DFT results

We ran r2SCAN on tetragonal CdP2 and found that its position of the strongest Raman peak is 90 1/cm, its percentage contribution of the strongest mode to the total integrated Raman intensity is 14, its scattering efficiency of the strongest Raman line is 390 ×10⁻⁹ per cm per sr, its Raman scattering efficiency dS/dΩ summed over all modes is 2700 ×10⁻⁹ per cm per sr and its average electronic permittivity εel is 8.88. When CdP2 (tetragonal) is measured, the electronic permittivity is 8.1 (single crystal, in the basal plane, 300 K, infrared reflectivity oscillator fit).
When CaBi4O9 [P2/c] (at 300 K) is calculated with r2SCAN, the lattice thermal conductivity is 1.6 W/mK, the isotope-pure lattice thermal conductivity (LTC) is 1.6 W/mK, the phonon thermal conductivity for a grain size of 100 nm is 1.3 W/mK, the lattice heat diffusivity is 0.66 mm²/s, the isochoric heat capacity per unit volume is 2.34 MJ/(m³ K) and the heat-capacity-weighted anharmonic phonon linewidth as a percentage of frequency is 4.3.
When n-type conduction in HfSnO4 (hafnium tin oxide) [Cmmm] is calculated with r2SCAN+SOC, the S at carrier concentration 1e+18 cm⁻³ and T = 600 K is -455 μV/K, the S at carrier concentration 1e+19 cm⁻³ and T = 600 K is -261 μV/K and the S at carrier concentration 1e+20 cm⁻³ and T = 600 K is -99 μV/K.
When post-perovskite CaSnO3 (calculated at 300 K) is calculated with r2SCAN, the lattice thermal conductivity along the a axis is 19 W/mK, the LTC along the b-axis is 7.5 W/mK and the κ_lat (c axis) is 12 W/mK. In the lab, CaSnO3 (Pnma) shows a thermal conductivity of 0.0302 W/(cm K) (ceramic, 317.9 K, sample density 5.08 g/cm3, water absorption 0.57%, longitudinal heat flow) and a thermal conductivity of 3.27 W/(m K) (ceramic, 318.7 K, sample density 5.08 g/cm3, water absorption 0.57%, longitudinal heat flow).